Calculated properties

crystal, system, method, remark, highest overall climb for the wall to pass the defect (easier direction) [eV], highest overall climb for the wall to pass the defect (harder direction) [eV], barrier for the same area of wall without the defect [eV]
"pair of B and Sc atoms, each substituting for Ga, at the 180° domain wall on the (21-30) plane of wurtzite GaN", "array of kinks spaced 2.5 cells apart on an IDB*, wall moves as the kinks move, defect of charge 0 with its members at (0.333, 0.667, 0) and (-0.667, -0.333, 0) of the non-polar parent cell, wall area 87 Å²/defect", HSE06 on r2SCAN+rVV10 geometries, not checked against measurements, 1.485, 1.485, 1.137